DFT results

With GFN1-xTB (tight binding), we obtain for a sheet of MoSe2 (+2% uniaxial strain in its plane, at right angles to a shortest lattice vector) (remark: without LO-TO splitting) a highest-frequency Γ mode without LO–TO splitting of 299 cm⁻¹. With PET-OMAD-S (machine-learned potential), we obtain for CaSrF$_4$ [#166] (+1.5% biaxial strain in the (0001) plane) (remark: without LO-TO splitting) a highest-frequency Γ mode without LO–TO splitting of 322 cm⁻¹.